formula; symmetry; theory; computed band gap [eV]
MgZn3Se2Te2; Cmm2; HSE06; 2.07
Y2Zn2Tl; P4/mbm; PBEsol; 0.00